DFT results

* gaseous Co(NMe2)2, name: bis(dimethylamido)cobalt: binary-encounter-Bethe (BEB) theory on Hartree-Fock orbitals with an ωB97M-V threshold (remark: not checked against measurements; its ionization threshold is unsure; Hartree-Fock's electronic state may differ from DFT's) peak total electron-impact ionization cross section 18.6 Å², electron energy at the peak of the ionization cross section 79 eV
* gaseous RhCp(CO)(py), name: carbonyl(cyclopentadienyl)(pyridine)rhodium: binary-encounter-Bethe (BEB) theory on Hartree-Fock orbitals with an ωB97M-V threshold (remark: not checked against measurements; Hartree-Fock's electronic state may differ from DFT's) peak total electron-impact ionization cross section 31.4 Å², electron energy at the peak of the ionization cross section 78 eV
* gaseous CrF4, name: chromium tetrafluoride: binary-encounter-Bethe (BEB) theory on Hartree-Fock orbitals with an ωB97M-V threshold (remark: not checked against measurements; its ionization threshold is unsure; Hartree-Fock's electronic state may differ from DFT's) peak total electron-impact ionization cross section 6.36 Å², electron energy at the peak of the ionization cross section 130 eV
* gaseous CoHF2, name: difluorohydridocobalt: binary-encounter-Bethe (BEB) theory on Hartree-Fock orbitals with an ωB97M-V threshold (remark: not checked against measurements; Hartree-Fock's electronic state may differ from DFT's) peak total electron-impact ionization cross section 5.12 Å², electron energy at the peak of the ionization cross section 126 eV
* gaseous RuF(NH2), name: amidofluororuthenium: binary-encounter-Bethe (BEB) theory on Hartree-Fock orbitals with an ωB97M-V threshold (remark: not checked against measurements; its ionization threshold is unsure; Hartree-Fock's electronic state may differ from DFT's) peak total electron-impact ionization cross section 8.21 Å², electron energy at the peak of the ionization cross section 90 eV
* gaseous Ir(NO), name: nitrosyliridium: binary-encounter-Bethe (BEB) theory on Hartree-Fock orbitals with an ωB97M-V threshold (remark: not checked against measurements; its ionization threshold is unsure; Hartree-Fock's electronic state may differ from DFT's) peak total electron-impact ionization cross section 9.88 Å², electron energy at the peak of the ionization cross section 75 eV
* gaseous Fe(CO)4, name: tetracarbonyliron: binary-encounter-Bethe (BEB) theory on Hartree-Fock orbitals with an ωB97M-V threshold (remark: not checked against measurements; Hartree-Fock's electronic state may differ from DFT's; a ground state's spin is unsure) peak total electron-impact ionization cross section 12.6 Å², electron energy at the peak of the ionization cross section 104 eV
* gaseous CHBrI, name: bromoiodomethyl radical: binary-encounter-Bethe (BEB) theory on Hartree-Fock orbitals with an ωB97M-V threshold (remark: not checked against measurements) peak total electron-impact ionization cross section 11.3 Å², electron energy at the peak of the ionization cross section 60 eV
* gaseous HfF2(NMe2), name: (dimethylamido)difluorohafnium: binary-encounter-Bethe (BEB) theory on Hartree-Fock orbitals with an ωB97M-V threshold (remark: not checked against measurements; Hartree-Fock's electronic state may differ from DFT's) peak total electron-impact ionization cross section 13.1 Å², electron energy at the peak of the ionization cross section 86 eV
* gaseous Te(iPr), name: isopropyltellurium: binary-encounter-Bethe (BEB) theory on Hartree-Fock orbitals with an ωB97M-V threshold (remark: not checked against measurements; a structure keeps a stray imaginary mode) peak total electron-impact ionization cross section 13.4 Å², electron energy at the peak of the ionization cross section 64 eV
* gaseous Ta(tBu)Cl4, name: (tert-butyl)tetrachlorotantalum: binary-encounter-Bethe (BEB) theory on Hartree-Fock orbitals with an ωB97M-V threshold (remark: not checked against measurements; Hartree-Fock's electronic state may differ from DFT's) peak total electron-impact ionization cross section 25.8 Å², electron energy at the peak of the ionization cross section 74 eV
* gaseous PbOCl2, name: dichlorooxolead: binary-encounter-Bethe (BEB) theory on Hartree-Fock orbitals with an ωB97M-V threshold (remark: not checked against measurements; too low, as an outer core shell is left out) peak total electron-impact ionization cross section 10.7 Å², electron energy at the peak of the ionization cross section 73 eV
* gaseous Ru(dmbd)(CO)2, name: dicarbonyl(2,3-dimethylbutadiene)ruthenium: binary-encounter-Bethe (BEB) theory on Hartree-Fock orbitals with an ωB97M-V threshold (remark: not checked against measurements; Hartree-Fock's electronic state may differ from DFT's) peak total electron-impact ionization cross section 24.6 Å², electron energy at the peak of the ionization cross section 80 eV
* gaseous GeBrI2, name: bromodiiodogermyl radical: binary-encounter-Bethe (BEB) theory on Hartree-Fock orbitals with an ωB97M-V threshold (remark: not checked against measurements) peak total electron-impact ionization cross section 17.3 Å², electron energy at the peak of the ionization cross section 56 eV
* gaseous ZnEt(OMe), name: ethyl(methoxo)zinc: binary-encounter-Bethe (BEB) theory on Hartree-Fock orbitals with an ωB97M-V threshold (remark: not checked against measurements) peak total electron-impact ionization cross section 12.7 Å², electron energy at the peak of the ionization cross section 82 eV
* gaseous SnH3(vinyl), name: trihydrido(vinyl)tin: binary-encounter-Bethe (BEB) theory on Hartree-Fock orbitals with an ωB97M-V threshold (remark: not checked against measurements) peak total electron-impact ionization cross section 9.86 Å², electron energy at the peak of the ionization cross section 64 eV